DFT results

Br5CoCuK (space group C2/c, monoclinic) by r²SCAN+U+rVV10 → volume 28.5 Å³ per atom
CeCs2Ge3O9 (space group P6_3/m, hexagonal) by r²SCAN+SOC → valence spin splitting 0.00 meV, valence spin splitting coefficient α 0.00 eV Å, conduction spin splitting 0.00 meV, conduction spin splitting coefficient α 0.00 eV Å
Ca2Na3NpS6 (space group C2/m, monoclinic) by r2SCAN meta-GGA → electron density of states mass 3.7 m_e, effective density of conduction states at 300 K 1.8e+20 per cm³, distance to the next conduction band of its spin 0.06 eV, distance to the conduction bottom of the other spin 0.89 eV, hole mass 5.6 m_e, hole density of states mass 4.5 m_e
AuLa2Rh3 (space group R-3m, rhombohedral) by r2SCAN meta-GGA → mean Bader basin volume (La) 20.0 Å³, mean Bader basin volume (Rh) 18.8 Å³, mean Bader basin volume (Au) 20.3 Å³
Cs2Cu2O19Si8 (space group P2_1/m, monoclinic) by r2SCAN meta-GGA → electron density of states mass 23 m_e, effective density of conduction states at 300 K 2.7e+21 per cm³, distance to the next conduction band of its spin 0.00 eV, hole density of states mass 22 m_e, effective density of valence states at 300 K 2.6e+21 per cm³, distance to the next valence band of its spin 0.00 eV
NaRb3Se2 (space group Ibam, orthorhombic) by r²SCAN+rVV10 shifted to the HSE06 gap → refractive index at long wavelengths 1.90, electronic permittivity 3.60, refractive index at 589 nm 2.00, birefringence at long wavelengths 0.025, birefringence at 589 nm 0.037, onset of direct absorption at 1 per μm 2.89 eV
O2PdSr (space group Cmcm, orthorhombic) by r2SCAN meta-GGA → field gradient Vzz (Sr) -13.1 ×10²¹ V/m², field gradient's asymmetry (Sr) 0.99, quadrupole coupling size (Sr) 96.4 MHz, highest NQR line (Sr) 14.7 MHz, field gradient Vzz (O) -11.0 ×10²¹ V/m², field gradient's asymmetry (O) 0.02
AgC4K3N4S4 (space group P2_1/c, monoclinic) by r²SCAN+SOC → valence spin splitting 0.00 meV, valence spin splitting coefficient α 0.00 eV Å, conduction spin splitting 0.00 meV, conduction spin splitting coefficient α 0.00 eV Å
F4FeSn (space group C2/c, monoclinic) by r²SCAN+U → largest spin moment within a sphere 3.43 μB, best other order less best altermagnet -0.4 meV per magnetic atom
MnO4Sb (space group Pnc2, orthorhombic) by r²SCAN+U → sizes of spin moments (with spin-orbit coupling, Mn) 3.48 μB
Ba2Ga4GeIn3 (space group P-4m2, tetragonal) by r2SCAN meta-GGA → plasma frequency 4.88 eV, rms Fermi velocity 9.38 ×10⁵ m/s, resistivity times mean free path 20.4 ×10⁻¹⁶ Ω m², lowest plasma frequency 2.00 eV, highest plasma frequency 5.81 eV, resistivity times mean free path along best axis 14.7 ×10⁻¹⁶ Ω m²
Al2NOSc6 (space group Fm-3m, cubic) by r2SCAN meta-GGA → interband ε2 (3 eV) 12, interband ε2 (5 eV) 6.9